HSE06 gives Pt on Si's site next to Se on Si's site in diamond cubic Si (space group Fd-3m) (net spin 1 μB at charge +1 and 2 μB at charge 0) (remark: the spin is unsure; such energies were too low in their lab check) a vertical emission energy if radiative (electron capture at charge +1) of 0.31 eV, a vertical photoionization energy (electron release from charge 0) of 0.56 eV, a vertical emission energy if radiative (hole capture at charge 0) of 0.58 eV and a vertical photoionization energy (hole release from charge +1) of 0.83 eV.